First-principles data

compound, space group, case, theory, remark, result
CuAu-ordered GaAlAs2, P-4m2, "Mg on Al's site, an ordered alloy", r²SCAN with HSE06 band edges, this method missed its lab check, max. stable charge state q 0.00 e; lower limit of the stable charge states -1 e
"bare CoSi2(111), ending in a Si-Co-Si trilayer", -, "C atom (bonded to 3 H and N; C-N 1.49 Å; one of 8 alike) of intact adsorbed Ta(NMe2)5, coverage 0.91 per nm²", PBEsol ΔSCF on r²SCAN+rVV10 geometries, "its lab check passed, but had no case like this; at best metastable, as a reacted form is lower", "C 1s binding energy (referenced to the Fermi level, calibrated to one measured line) 285.21 eV"
gaseous tris(dimethylamido)(methyl)tin (SnMe(NMe2)3), -, "C atom (bonded to 3 H and Sn), isolated molecule", PBEsol ΔSCF on r²SCAN+rVV10 geometries, -, "C 1s ionization potential (IP, relative to vacuum, aligned to one experimental line) 289.99 eV; C 1s binding energy shift relative to C bonded to 4 H in gas-phase CH₄ -0.85 eV"
two-atom system of uncharged La and Os in free space, -, lowest electronic state found, scalar-relativistic r²SCAN, -, E_HOMO at R = 1.5 Å -2.85 eV; E_HOMO at R = 1.6 Å -3.00 eV; E_HOMO at R = 1.8 Å -3.42 eV; E_HOMO at R = 2 Å -3.33 eV